First-principles data

Compound  System  Method  Remark  Result
Pd at the Σ9 symmetric tilt boundary with GB plane (114) and tilt axis [1-10] in bcc Mo  one solute atom per 0.84 nm²  RPBE  only its sign in r2SCAN was checked against measurements  Rice-Wang change in the work of separation per solute atom (negative if embrittling) (solute left where the cleavage finds it) -0.91 eV
P substituting for Al at the coincidence interface of NiAl(110) with Ru(0001)  one solute atom per 0.93 nm², matched at 8:15 surface cells, rotated by 30°, Ru strained by -0.2% and -2.2%  RPBE  the same calculation in r2SCAN missed its lab check; an idealized interface, with no sites tried inside the Ru; the conductor would break within itself first  Rice-Wang change in the work of separation per solute atom (negative if embrittling) (solute on the NiAl fracture surface) -0.46 eV